First-principles data

orthorhombic ordered Sc$_{0.5}$In$_{0.25}$Al$_{0.25}$N in Pmmm
functional: MACE-MPA-0 (machine-learned potential)
isotropic shear modulus μ (Hill approximation): 127.3 GPa
isotropic Young's modulus in the Voigt–Reuss–Hill (VRH) scheme: 315.8 GPa
frequency of the highest optical mode at Γ in the computed cell: 577.2 cm^-1

cubic Hf$_4$C$_3$N in Pm$\bar{3}$m
functional: PET-MAD-S 1.6 (machine-learned potential)
isotropic shear modulus μ (Hill approximation): 177.1 GPa
isotropic Young's modulus in the Voigt–Reuss–Hill (VRH) scheme: 419.7 GPa
ΔH$_{mix}$ relative to HfN (Fm$\bar{3}$m) and HfC (Fm$\bar{3}$m): -60.27 meV atom⁻¹
polycrystalline Poisson's ratio ν (Hill average): 0.185
longitudinal wave speed c$_L$ in a polycrystal: 5.952 km s⁻¹
isotropic aggregate V$_S$: 3.700 km s⁻¹